Compound	Space group	System	Theory	Remark	Result
Ag2Te2O7	Imma	r2SCAN structure, axes a < c < b	r2SCAN+SOC	its Fermi surface is small, so slight doping could change this greatly; it has a gap, or nearly one, in some functional, so may be no metal	ballistic conductance per area (across the (111) plane) 0.0246 ×10¹⁵ S/m²
YMg4Cu	Cmmm	r2SCAN structure, axes c < a < b	LAK	-	ballistic conductance per area (across the (001) plane) 0.465 ×10¹⁵ S/m²; ballistic conductance per area (across the (100) plane) 0.305 ×10¹⁵ S/m²; ballistic conductance per area (across the (010) plane) 0.273 ×10¹⁵ S/m²; ballistic conductance per area (across the (110) plane) 0.298 ×10¹⁵ S/m²; ballistic conductance per area (across the (101) plane) 0.471 ×10¹⁵ S/m²; ballistic conductance per area (across the (011) plane) 0.465 ×10¹⁵ S/m²
Au3SrGe	P4/nmm	r2SCAN structure	r2SCAN	-	ballistic conductance per area (across the (001) plane) 0.557 ×10¹⁵ S/m²; ballistic conductance per area (across the (100) plane) 0.494 ×10¹⁵ S/m²; ballistic conductance per area (across the (110) plane) 0.428 ×10¹⁵ S/m²; ballistic conductance per area (across the (101) plane) 0.574 ×10¹⁵ S/m²; ballistic conductance per area (across the (111) plane) 0.537 ×10¹⁵ S/m²
beta-tungsten diphosphide	-	r2SCAN structure, axes a < c < b	HSE06	-	ballistic conductance per area (across the (001) plane) 0.174 ×10¹⁵ S/m²; ballistic conductance per area (across the (100) plane) 0.161 ×10¹⁵ S/m²; ballistic conductance per area (across the (010) plane) 0.0858 ×10¹⁵ S/m²; ballistic conductance per area (across the (110) plane) 0.157 ×10¹⁵ S/m²; ballistic conductance per area (across the (101) plane) 0.161 ×10¹⁵ S/m²; ballistic conductance per area (across the (011) plane) 0.168 ×10¹⁵ S/m²
rutile-type tantalum dioxide	-	r2SCAN structure	HSE06	the lattice has imaginary phonons at 295 K in one or more functionals	ballistic conductance per area (across the (001) plane) 0.819 ×10¹⁵ S/m²; ballistic conductance per area (across the (100) plane) 0.287 ×10¹⁵ S/m²; ballistic conductance per area (across the (110) plane) 0.289 ×10¹⁵ S/m²; ballistic conductance per area (across the (101) plane) 0.746 ×10¹⁵ S/m²; ballistic conductance per area (across the (111) plane) 0.698 ×10¹⁵ S/m²
Au5Ba	P6/mmm	r2SCAN structure	HSE06	-	ballistic conductance per area (across the (0001) plane) 0.677 ×10¹⁵ S/m²; ballistic conductance per area (across the (10-10) plane) 0.451 ×10¹⁵ S/m²; ballistic conductance per area (across the (11-20) plane) 0.471 ×10¹⁵ S/m²; ballistic conductance per area (across the (10-11) plane) 0.630 ×10¹⁵ S/m²
C11b PdTi2	-	r2SCAN structure	PBEsol	-	ballistic conductance per area (across the (001) plane) 0.603 ×10¹⁵ S/m²; ballistic conductance per area (across the (100) plane) 0.722 ×10¹⁵ S/m²; ballistic conductance per area (across the (110) plane) 0.696 ×10¹⁵ S/m²; ballistic conductance per area (across the (101) plane) 0.705 ×10¹⁵ S/m²; ballistic conductance per area (across the (111) plane) 0.694 ×10¹⁵ S/m²
Au2La	P6/mmm	r2SCAN structure	HSE06	the lattice has imaginary phonons at 295 K in one or more functionals	ballistic conductance per area (across the (0001) plane) 0.456 ×10¹⁵ S/m²; ballistic conductance per area (across the (10-10) plane) 0.629 ×10¹⁵ S/m²; ballistic conductance per area (across the (11-20) plane) 0.644 ×10¹⁵ S/m²; ballistic conductance per area (across the (10-11) plane) 0.578 ×10¹⁵ S/m²
Ta5B6	Cmmm	r2SCAN structure, axes a < c < b	LAK	-	ballistic conductance per area (across the (111) plane) 0.574 ×10¹⁵ S/m²
NiScGe	Pnma	r2SCAN structure, axes b < a < c	r2SCAN+SOC	-	ballistic conductance per area (across the (111) plane) 0.511 ×10¹⁵ S/m²
MgCu2-type Pt2Sr	-	r2SCAN structure	HSE06	-	ballistic conductance per area (across the (001) plane) 0.530 ×10¹⁵ S/m²; ballistic conductance per area (across the (110) plane) 0.538 ×10¹⁵ S/m²; ballistic conductance per area (across the (111) plane) 0.522 ×10¹⁵ S/m²
zirconium digermanide	Cmcm	r2SCAN structure, axes c < a < b	LAK	-	ballistic conductance per area (across the (111) plane) 0.341 ×10¹⁵ S/m²
silver(II) oxide	P42/mmc	r2SCAN structure	r2SCAN	-	ballistic conductance per area (across the (001) plane) 0.511 ×10¹⁵ S/m²; ballistic conductance per area (across the (100) plane) 0.345 ×10¹⁵ S/m²; ballistic conductance per area (across the (110) plane) 0.359 ×10¹⁵ S/m²; ballistic conductance per area (across the (101) plane) 0.425 ×10¹⁵ S/m²; ballistic conductance per area (across the (111) plane) 0.406 ×10¹⁵ S/m²
delta-yttrium dihydride	-	r2SCAN structure	LAK	-	ballistic conductance per area (across the (001) plane) 0.457 ×10¹⁵ S/m²; ballistic conductance per area (across the (110) plane) 0.494 ×10¹⁵ S/m²; ballistic conductance per area (across the (111) plane) 0.524 ×10¹⁵ S/m²
copper germanium sulfide	Imm2	r2SCAN structure, axes a < c < b	r2SCAN+SOC	its Fermi surface is small, so slight doping could change this greatly; it has a gap, or nearly one, in some functional, so may be no metal	ballistic conductance per area (across the (001) plane) 0.00858 ×10¹⁵ S/m²; ballistic conductance per area (across the (100) plane) 0.0169 ×10¹⁵ S/m²; ballistic conductance per area (across the (010) plane) 0.00590 ×10¹⁵ S/m²; ballistic conductance per area (across the (110) plane) 0.0162 ×10¹⁵ S/m²; ballistic conductance per area (across the (101) plane) 0.0148 ×10¹⁵ S/m²; ballistic conductance per area (across the (011) plane) 0.00838 ×10¹⁵ S/m²
gamma2′-CdAu	-	-	HSE06	not checked against measurements	ballistic conductance per area (across the (001) plane) 0.761 ×10¹⁵ S/m²; ballistic conductance per area (across the (100) plane) 0.799 ×10¹⁵ S/m²; ballistic conductance per area (across the (010) plane) 0.807 ×10¹⁵ S/m²; ballistic conductance per area (across the (110) plane) 0.805 ×10¹⁵ S/m²; ballistic conductance per area (across the (101) plane) 0.797 ×10¹⁵ S/m²; ballistic conductance per area (across the (011) plane) 0.782 ×10¹⁵ S/m²
ZnPd2	Pnma	r2SCAN structure, axes b < a < c	HSE06	-	ballistic conductance per area (across the (001) plane) 0.420 ×10¹⁵ S/m²; ballistic conductance per area (across the (100) plane) 0.443 ×10¹⁵ S/m²; ballistic conductance per area (across the (010) plane) 0.289 ×10¹⁵ S/m²; ballistic conductance per area (across the (110) plane) 0.390 ×10¹⁵ S/m²; ballistic conductance per area (across the (101) plane) 0.455 ×10¹⁵ S/m²; ballistic conductance per area (across the (011) plane) 0.341 ×10¹⁵ S/m²
Lu2Ni2In	Cmmm	r2SCAN structure, axes c < a < b	r2SCAN	-	ballistic conductance per area (across the (111) plane) 0.676 ×10¹⁵ S/m²
Bi2CuZr6	P-62m	r2SCAN structure	r2SCAN	-	ballistic conductance per area (across the (0001) plane) 0.629 ×10¹⁵ S/m²; ballistic conductance per area (across the (10-10) plane) 0.201 ×10¹⁵ S/m²; ballistic conductance per area (across the (11-20) plane) 0.200 ×10¹⁵ S/m²; ballistic conductance per area (across the (10-11) plane) 0.561 ×10¹⁵ S/m²
IrSc2	Fd-3m	r2SCAN structure	r2SCAN	-	ballistic conductance per area (across the (001) plane) 0.245 ×10¹⁵ S/m²; ballistic conductance per area (across the (110) plane) 0.253 ×10¹⁵ S/m²; ballistic conductance per area (across the (111) plane) 0.254 ×10¹⁵ S/m²
body-centered cubic sodium	-	r2SCAN structure	LAK	-	ballistic conductance per area (across the (001) plane) 0.525 ×10¹⁵ S/m²; ballistic conductance per area (across the (110) plane) 0.525 ×10¹⁵ S/m²; ballistic conductance per area (across the (111) plane) 0.526 ×10¹⁵ S/m²
B2 OsTi	-	r2SCAN structure	r2SCAN+SOC	-	ballistic conductance per area (across the (001) plane) 0.317 ×10¹⁵ S/m²; ballistic conductance per area (across the (110) plane) 0.310 ×10¹⁵ S/m²; ballistic conductance per area (across the (111) plane) 0.309 ×10¹⁵ S/m²
Rh	Fm-3m	-	TASK	not checked against measurements	ballistic conductance per area (across the (001) plane) 2.42 ×10¹⁵ S/m²; ballistic conductance per area (across the (110) plane) 2.36 ×10¹⁵ S/m²; ballistic conductance per area (across the (111) plane) 2.25 ×10¹⁵ S/m²; ballistic conductance per area (mean over all planes) 2.36 ×10¹⁵ S/m²
Th3P4-type La3Se4	-	r2SCAN structure	r2SCAN	without dispersion, so weakly bound layers or chains may lie too far apart	ballistic conductance per area (across the (001) plane) 0.277 ×10¹⁵ S/m²; ballistic conductance per area (across the (110) plane) 0.285 ×10¹⁵ S/m²; ballistic conductance per area (across the (111) plane) 0.299 ×10¹⁵ S/m²